First-principles data

| Compound | Space group | System | Theory | Remark | Result |
|---|---|---|---|---|---|
| TiMoCN | Cm | -3.6% biaxial strain in the (001) plane, other dimensions held | DFT-PBEsol | - | density of states within about 0.4 eV of the Fermi energy 0.355 states/eV per atom; E_strain 61.23 meV atom⁻¹; mean in-plane normal stress in the tension-positive convention -27.50 GPa |
| iron hafnium oxide (Fe2HfO4) | Fd-3m | - | DFT-PBEsol | - | density of states within about 0.4 eV of the Fermi energy 0.567 states/eV per atom; spin polarization near the Fermi level -99.89 %; maximum site-projected spin moment 3.583 μ_B |
| Ga2B4N3P3 | Cm | - | PBE+D4 | - | density of states within about 0.4 eV of the Fermi energy 0.085 states/eV per atom |
| Ca2FeSbO6 | P21/m | +1.5% biaxial strain in the (100) plane | DFT-PBE | not the ground state; doubtful | density of states within about 0.4 eV of the Fermi energy 0.175 states/eV per atom; spin polarization near the Fermi level -41.88 % |
| nickel chromium selenide (NiCr2Se4) | Fd-3m | - | TPSS | doubtful | density of states within about 0.4 eV of the Fermi energy 0.537 states/eV per atom; spin polarization near the Fermi level 60.85 %; maximum site-projected spin moment 2.782 μ_B |
| niobium titanium molybdenum nitride (NbTi2Mo3N6) | P3m1 | - | BLYP | - | density of states within about 0.4 eV of the Fermi energy 0.550 states/eV per atom |
| CuGaSTe | Aem2 | - | DFT-PBEsol | - | density of states within about 0.4 eV of the Fermi energy 0.109 states/eV per atom; relative energy E_rel (reference: I212121 ordering) 32.58 meV atom⁻¹ |
| Na-Y-Zn-In compound NaY2Zn8In | Pmm2 | - | DFT (LDA) | - | density of states within about 0.4 eV of the Fermi energy 0.480 states/eV per atom |
| tantalum germanide (Ta5Ge3) | I4/mcm | +1% uniaxial strain along [110] | DFT-PBE | - | density of states within about 0.4 eV of the Fermi energy 0.388 states/eV per atom; E_strain 1.416 meV atom⁻¹; axial stress under uniaxial loading (tensile positive) 2.643 GPa |
| PdCo | P-3m1 | -2% biaxial strain in the (0001) plane | DFT-PBE | not the ground state; doubtful: the average over energy may be far from the value at the Fermi level itself, and can even change the other way | density of states within about 0.4 eV of the Fermi energy 1.026 states/eV per atom |
| tantalum niobium molybdenum selenide (Ta2NbMoSe8) | Imm2 | +3.6% biaxial strain in the (010) plane | PBE+D3(BJ) | doubtful | density of states within about 0.4 eV of the Fermi energy 0.591 states/eV per atom |
| titanium tungsten niobium sulfide (TiW2NbS8) | P3m1 | +1% biaxial strain in the (0001) plane | PBE+D3(BJ) | - | density of states within about 0.4 eV of the Fermi energy 0.305 states/eV per atom; E_strain 2.618 meV atom⁻¹; mean in-plane normal stress in the tension-positive convention 2.532 GPa |
| gallium aluminum arsenide (GaAl2As3) | Cmcm | - | DFT-PBE | - | density of states within about 0.4 eV of the Fermi energy 0.369 states/eV per atom |
| Si6C5Ge | Cm | -0.8% uniaxial strain along [001] | DFT-PBEsol | - | density of states within about 0.4 eV of the Fermi energy 0.083 states/eV per atom; E_strain 0.759 meV atom⁻¹; axial stress under uniaxial loading (tensile positive) -2.601 GPa |
| Hf3TaSe7Te | P3m1 | +3% uniaxial strain along [0001], other dimensions held | DFT-PBE | - | density of states within about 0.4 eV of the Fermi energy 0.276 states/eV per atom |
| Au-Ag-In compound AuAg9In2 | Cmmm | -0.8% uniaxial strain along [100] | r²SCAN+rVV10 | - | density of states within about 0.4 eV of the Fermi energy 0.276 states/eV per atom |